crystal & system & method & remark & initial-state O 1s binding-energy shift (relative to its element's mean in the defect-free film) [eV] & initial-state O 1s binding-energy shift (relative to the same atom without the defect) [eV] \\
\hline
amorphous 1:3:6 indium-gallium-zinc oxide & O atom (bonded to 1 Ga and 3 Zn; to 1 Ga and 4 Zn without the defect; 2.71 Å from the defect) at interstitial H (charge -1; as H on metal; nearest metals Zn at 1.6 Å, Zn at 1.7 Å, Ga at 2.3 Å, Zn at 2.9 Å and Zn at 3.0 Å) & r2SCAN meta-GGA & not checked against measurements; a learned potential made the glass; usually not the lowest form at this charge; without the cell's charged background, about 0.2 eV higher per unit of positive charge; with the core hole its sign may differ & -0.38 & 0.01 \\
amorphous In-Ga-O with In:Ga = 1:1 & O atom (bonded to 1 In and 2 Ga; 3.76 Å from the defect) at an O vacancy holding one H (charge +1; as H on metal; the missing O was bonded to 1 In and 3 Ga; nearest metals Ga at 1.8 Å, In at 2.0 Å, Ga at 2.5 Å, Ga at 2.7 Å and Ga at 3.0 Å) & r2SCAN meta-GGA & not checked against measurements; a learned potential made the glass; without the cell's charged background, about 0.2 eV higher per unit of positive charge; with the core hole its sign may differ & -0.07 & 0.01 \\